Computed values

HSE gives Sc on Ga's site in wurtzite GaN (P63mc) (neutral) (remark: from a small supercell, whose images affect the defect strongly) a distance from Sc to N (the 3 nearest N) of 2.05 Å, a stretching force constant between Sc and N (the 3 nearest N) of 10.4 eV/Å², a distance from Sc to N (the 4th nearest N) of 2.07 Å and a stretching force constant between Sc and N (the 4th nearest N) of 9.0 eV/Å². GGA-PBEsol predicts that a scandium atom occupying an aluminum lattice site in aluminum nitride (neutral) has a distance from Sc to N (the 3 nearest N) of 2.03 Å, a stretching force constant between Sc and N (the 3 nearest N) of 10.9 eV/Å², a distance from Sc to N (the 4th nearest N) of 2.07 Å and a stretching force constant between Sc and N (the 4th nearest N) of 8.4 eV/Å².